pristine aluminum (111) substrate, adsorbed product of the step Me* → CH2* + H* (earlier: Me is adsorbed alone), surface coverage 0.91 nm⁻² by r²SCAN on r²SCAN+rVV10 geometries (remark: the product may have lower forms) → Φ_(surface+adsorbate) 4.02 eV
clean C54 TiSi2(001) surface, intact adsorbed CH2, surface coverage 0.64 nm⁻² by r²SCAN on r²SCAN+rVV10 geometries (remark: the thin slab distorts; the surface is metastable, as it has a lower form) → Φ_(surface+adsorbate) 3.61 eV
clean c-TaN(100) with a distorted structure, reacted Br2 (split into 2 × Br (on Ta)), surface coverage 0.65 nm⁻² by r²SCAN on r²SCAN+rVV10 geometries (remark: the thin slab distorts; the surface is metastable, as it has a lower form; other products may be lower) → Φ_(surface+adsorbate) 4.15 eV
pristine molybdenum (110) substrate, intact adsorbed NH, surface coverage 0.89 nm⁻² by r²SCAN on r²SCAN+rVV10 geometries → Φ_(surface+adsorbate) 4.39 eV
pristine palladium (111) substrate, reacted SiH3(NiPr2) (split into C6H14NSi (on Pd) and 3 × H (on Pd)), surface coverage 0.95 nm⁻² by r²SCAN on r²SCAN+rVV10 geometries (remark: other products may be lower) → Φ_(surface+adsorbate) 4.14 eV